Calculated properties

When Sc2Rh6P (Fm-3m) is calculated with r2SCAN (remark: the magnetic order is undecided), the net magnetization is 0.0 μB/atom.